First-principles data

Compound, Space group, System, Functional, Atomic volume [A^3/atom]
orthorhombic BC2As, Pmm2, -, PBEsol, 9.2
rhombohedral ZnAl2P2I2, R3m, 2 GPa, LDA, 24.0
Cs6NiCdO2, P-6m2, -0.5% biaxial strain in the (10-10) plane, PBE, 44.3
Ni6GaBi, Pmm2, +4.5% biaxial strain in the (010) plane, PBE, 13.4